Compound, Space group, System, Method, Remark, Work function Φ [eV], experimental value
V-Mo compound V4Mo, -, "(0001)-oriented slab, about 9 Å thick ({111} on the underlying cubic axes), with Ta for the outermost V", r2SCAN meta-GGA, -, 3.2, -
tungsten silicide W3Si4, I4/mmm, "(100) surface, 6.3 Å film", r2SCAN meta-GGA, -, 4.5, -
barium arsenide Ba2As, I4/mmm, "(100) surface, 4.9 Å film", DFT (PBEsol), -, 2.1, -
indium selenide In3Se4, -, "Pb(In) (6-fold site) in a sheet, 1 in 12", DFT (PBEsol), -, 5.1, -
Pd-Au-Ag compound Pd2Au8Ag, -, "(110)-oriented slab, about 8 Å thick (on the ordered crystal's own axes), with Hg for the outermost Au", r2SCAN meta-GGA, -, 4.7, -
Mn-Ir compound MnIr4, I4/m, "(001) surface, 7.6 Å film", rev-vdW-DF2, not the ground state, 5.5, -
copper arsenide Cu4As, I4/m, "(110) surface, 12.3 Å film", BEEF-vdW, -, 4.3, -
lanthanum nickel silver silicide LaNiAgSi2, P4/nmm, "(100) surface, 6.3 Å film", DFT-LDA, -, 4.1, -
platinum gallium silicide PtGaSi, -, "(101)-oriented slab, about 10 Å thick (on the ordered crystal's own axes), with In for the outermost Ga", r2SCAN meta-GGA, -, 4.6, -
Ti-Cu-Ga compound Ti4CuGa5, P4/m, "(110) surface, 8.8 Å film", r²SCAN+SOC, -, 3.6, -
copper gallium germanide CuGaGe, F-43m, "(110) surface, 10.2 Å film", r²SCAN+SOC, -, 4.6, -
TaCo2NiSi5, P3m1, "(11-20) surface, 5.7 Å film", r2SCAN meta-GGA, -, 4.8, -
Nb2Co3Zn2, R-3m, "(11-20) surface, 10.5 Å film", r2SCAN meta-GGA, -, 4.3, -
Au-Ag compound AuAg8, I4/mmm, "(110) surface, 12.2 Å film", v2-sregTM, -, 4.3, -
CaCuO2, Cmmm, "(110) surface, 18.9 Å film", r²SCAN+D3(BJ)-ATM, -, 5.8, -
zirconium ditelluride (ZrTe2), C2/m, "(001) surface, 14.5 Å film", r2SCAN meta-GGA, -, 4.9, -
Zr-Co-Pt compound ZrCoPt2, I4/mmm, "(100) surface, 5.8 Å film", DFT (PBEsol), -, 4.5, -
barium gold silver germanide BaAuAgGe2, I-4m2, "(100) surface, 9.1 Å film", r²SCAN+SOC, -, 3.7, -
Ti-Nb-Ir compound Ti5NbIr6, Immm, "(001) surface, 12.2 Å film", DFT (PBEsol), -, 4.6, -
strontium nitride hydride (Sr2NH), R-3m, "(10-10) surface, 6.5 Å film", DFT (PBEsol), -, 1.9, -
HfZrS2Te2, -, "V(Te)[0] (next to 2 Hf and 1 Zr) in a sheet, 36-atom cell", r2SCAN meta-GGA, -, 4.8, -
La-Pd-Sn compound La8PdSn2, C2/m, "(001) surface, 12.9 Å film", AM05, -, 2.3, -
Mo2C, R-3m, "(11-20) surface, 5.9 Å film", r²SCAN+SOC, -, 4.0, Mo2C (phase not stated): work function 4.74 eV
La-Cr-Al compound La2CrAl3, P63/mmc, "(10-10) surface, 14.8 Å film", r2SCAN meta-GGA, -, 2.8, -
AgCuHgSiS4 (100) surface, I-4, 13.8 Å film, DFT-LDA, -, 5.7, -
nickel selenide Ni2Se3, R-3c, "(10-11) surface, 10.0 Å film", DFT-LDA, -, 5.5, -
titanium vanadium carbide TiVC, I41md, "(110) surface, 8.5 Å film", vdW-DF-cx, -, 3.9, -
ScAl2Si2, P-3m1, "(11-20) surface, 10.3 Å film", rev-vdW-DF2, -, 4.3, -
vanadium tungsten molybdenum germanide VWMoGe6, Fmm2, "(100) surface, 4.6 Å film", WC, -, 4.5, -
CuBiS2, R-3m, "(10-10) surface, 10.8 Å film", r2SCAN meta-GGA, -, 5.4, -
Ti-Pd-In compound TiPdIn, -, "(10-10)-oriented slab, about 8 Å thick", HSE06 hybrid DFT, -, 4.8, -
Zr-Au compound ZrAu2, -, "(100)-oriented slab, about 7 Å thick, with Ag for the outermost Au", r2SCAN meta-GGA, -, 3.8, -